Calculated properties

At the LDA level, Cu2HgGeTeS2Se (Cm) (remark: doubtful: it includes the strain energy of another functional's geometry) shows a Cu2HgGeS3Se–Cu2HgGeTe3Se mixing energy (Cm endmembers as reference) of 25.86 meV/atom.